DFT results

[optB86b-vdW] monoclinic Hf2OSn (space group Cc, #9) (remark: doubtful: it includes the strain energy of another functional's geometry): ΔE_f = -1.49 eV/atom
[PBEsol+D3] trigonal BrCl2Rb3 (space group P-3m1, #164) (remark: without LO-TO splitting): top zone-centre optical mode = 148 cm-1